Calculated properties

When the reaction Ti(CH3CH(CH3)O)4* → Ti(CH3CH(CH3)O)3(CH3C(CH3)O)* + H* on Si-terminated C54-TiSi2(111) precovered with 4.4 I per nm² (slab area 1.82 × 10⁻¹⁴ cm² per cell) is calculated with harmonic transition-state theory on RPBE//rev-vdW-DF2 (remark: may be too fast, as any rise to the separated fragments isn't counted; the reactant is unbound in this method, so this means little), the log10 of the forward rate constant in s⁻¹ at 200 °C is -12.7, the log10 of the forward rate constant in s⁻¹ at 300 °C is -8.5 and the log10 of the forward rate constant in s⁻¹ at 400 °C is -5.6.
When the dissociation of adsorbed CH3OH into adsorbed CH3O and H on Rh(111) with 1.9 preadsorbed Cp ligands per nm² (slab area 1.57 × 10⁻¹⁴ cm² per cell) is calculated with harmonic transition-state theory on optB88-vdW//rev-vdW-DF2 (remark: the same calculation in rev-vdW-DF2 missed its lab check on clean surfaces' barriers), the log10 of the forward rate constant in s⁻¹ at 200 °C is 6.1, the log10 of the forward rate constant in s⁻¹ at 300 °C is 7.1, the log10 of the forward rate constant in s⁻¹ at 400 °C is 7.8 and the log10(k_rev/s⁻¹) at 300 °C, per site at unit coverages is 7.0.
We ran harmonic transition-state theory on RPBE//rev-vdW-DF2 on the decomposition of surface-bound Ru(CH2CHCHCH2)(CO)3 to surface-bound Ru(CH2CHCHCH)(CO)3 and H on Ru(0001) with 7.5 coadsorbed CO per nm² (slab area 1.59 × 10⁻¹⁴ cm² per cell) (remark: may be too fast, as any rise to the separated fragments isn't counted; the reactant is unbound in this method, so this means little) and found that its log10 of the forward rate constant in s⁻¹ at 200 °C is 0.7, its log10 of the forward rate constant in s⁻¹ at 300 °C is 3.0 and its log10 of the forward rate constant in s⁻¹ at 400 °C is 4.6.
When the reaction Al(Me-amd)(CH3)2* → Al(CH3)2* + Me-amd* on Al/Cu-terminated θ-CuAl2(101) (Me-amd: N,N'-dimethylacetamidinate) is calculated with harmonic transition-state theory on rev-vdW-DF2 (remark: this method missed its lab check on barriers), the log10 of the forward rate constant in s⁻¹ at 200 °C is 11.6, the log10 of the forward rate constant in s⁻¹ at 300 °C is 11.8, the log10 of the forward rate constant in s⁻¹ at 400 °C is 12.0, the log10(k_rev/s⁻¹) at 300 °C, per site at unit coverages is 12.1 and the log10 of the reactive sticking coefficient at 300 °C is 0.0.